Simulation summary

[r2SCAN+rVV10] Ag1 Ba1 Gd1 Se1 Te2 (space group Cmcm): hole mass (along a) = 0.32 m_e, hole mass (along b) = 0.64 m_e, hole mass (along c) = 1.4 m_e
[r2SCAN+U] O24 P6 V4 Zn1 (space group P-1): gap slope with pressure = 17.8 meV/GPa, calculated gap slope with log volume = -1.76 eV, calculated least direct gap slope with log volume = -1.17 eV, log moment slope with log volume = 0.28, hydrostatic bulk modulus = 98.8 GPa
[r²SCAN] Cu4 Pt3 Ti4 (space group Immm): nearest neighbours (Ti–Cu) = 2.57 Å, nearest neighbours (Ti–Pt) = 2.68 Å
[r²SCAN] Pt3 Rh4 W2 (space group C2/m): permittivity at 633 nm (ε1) = -10, permittivity at 633 nm (ε2) = 39
[r2SCAN+rVV10] Cs2SrCdSb2 (space group Pmc21): bulk over shear modulus = 1.54, longitudinal sound speed = 2.87 km/s, transverse sound speed = 1.69 km/s, mean sound speed = 1.87 km/s, Debye temperature = 167 K, minimum lattice thermal conductivity = 0.31 W/(m K)
[r2SCAN+rVV10] C8H8CuN14O4 (space group P2_1/c): mean Bader basin volume (Cu) = 9.9 Å³, mean Bader basin volume (C) = 7.0 Å³, mean Bader basin volume (O) = 17.0 Å³, mean Bader basin volume (N) = 13.4 Å³, mean Bader basin volume (H) = 3.8 Å³
[r2SCAN+rVV10] SrCaAs2 (space group P-62m): interband ε2 (0.5 eV) = 0.00, interband ε2 (0.75 eV) = 0.00, interband ε2 (1 eV) = 0.00, interband ε2 (1.25 eV) = 0.57, interband ε2 (1.5 eV) = 0.36, interband ε2 (2 eV) = 16
[r²SCAN] Ni5 Sc12 Sn1 (space group Immm): states at the Fermi level = 0.89 per eV per atom
[r2SCAN+rVV10] Ba2 La1 Se5 Sn1 (space group Cmc2_1): elastic constant (C44) = 16.9 GPa, elastic constant (C55) = 26.2 GPa, elastic constant (C66) = 22.6 GPa
[r²SCAN] BaSiF (space group R-3m): electron mass (in the ab plane) = 0.24 m_e, electron mass (along c) = 2.0 m_e
[r2SCAN+rVV10] Ce1 Te4 Tl4 (space group C2/m): nearest neighbours (Ce–Te) = 3.05 Å, nearest neighbours (Tl–Te) = 3.17 Å
[r2SCAN shifted to the HSE06 gap + SOC] bismite (bismuth oxide): refractive index at long wavelengths = 2.45, electronic permittivity = 6.00, refractive index at 589 nm = 2.60, birefringence at long wavelengths = 0.138, birefringence at 589 nm = 0.161, Abbe number = 12 [experiment: refractive index = 2.45 (at 589 nm)]